Simulation summary

ordered Mg0.5Zn0.5S in P3m1, #156 (uniaxial [1-100] strain of +2%) was studied in PET-MAD-S 1.6 (machine-learned potential), where its atomic volume equals 21.3 Å3/atom.
ordered Zr0.5Ti0.5Si2 in C2/m, #12 was studied in PET-OMAD-S (machine-learned potential), where its atomic volume equals 15.1 Å3/atom.
RbVOBr3Cl in P1 was studied in DFT (r2SCAN), where its atomic volume equals 28.7 Å3/atom.
Within DFT (r2SCAN), CuIrHf in Cmcm, #63 (biaxial ε_∥ = -2.25%, (010) plane) is found to have an atomic volume of 15.8 Å3/atom.
Within rev-vdW-DF2, hexagonal Pd2Ge (biaxial ε_∥ = -2%, (0001) plane) is found to have an atomic volume of 15.0 Å3/atom.
TiNb3Ru in R3m was studied in MS0, where its atomic volume equals 16.5 Å3/atom.
Ga4N3As in Pmm2 was studied in DFT (LDA), where its atomic volume equals 13.3 Å3/atom.
Mo2PbCaO8 in I-4, #82 was studied in DFT-PBEsol, where its atomic volume equals 13.8 Å3/atom.